First-principles data

formula  space group  functional  calculated minimum direct band gap (G0W0+SOC) [eV]  smallest vertical gap minus band gap by single-shot GW including spin-orbit effects [eV]
triclinic Bi6O18Ti3W  P1  G0W0 from r2SCAN (with r2SCAN's spin-orbit coupling added)  3.88  0.08
trigonal C2K2Pt  P-3m1  G0W0 from r2SCAN (with r2SCAN's spin-orbit coupling added)  1.74  0.04
tetragonal CdTe4Zn3  P-4m2  G0W0 from r2SCAN (with r2SCAN's spin-orbit coupling added)  2.00  0.00
tetragonal Ga2GeN4Zn  I-42m  G0W0 from r2SCAN (with r2SCAN's spin-orbit coupling added)  3.24  0.00
BaSrTa2O7  Immm  G0W0 from r2SCAN (with r2SCAN's spin-orbit coupling added)  4.69  0.47
monoclinic InSbSe  C2/m  G0W0 from r2SCAN (with r2SCAN's spin-orbit coupling added)  1.77  0.17
SrMg2Ga2N4  P4/m  G0W0 from r2SCAN (with r2SCAN's spin-orbit coupling added)  3.20  0.00
CdGe2I6  P-31m  G0W0 from r2SCAN (with r2SCAN's spin-orbit coupling added)  3.17  0.30
Sb2TeSe2  R3m  G0W0 from r2SCAN (with r2SCAN's spin-orbit coupling added)  0.28  0.00
perovskite lanthanum tungsten nitride  -  G0W0 from r2SCAN (with r2SCAN's spin-orbit coupling added)  2.04  0.24
wolframite-type indium vanadate  P2/c  G0W0 from r2SCAN (with r2SCAN's spin-orbit coupling added)  2.99  0.00
Ca3SiO5  P63mc  G0W0 from r2SCAN  5.28  0.00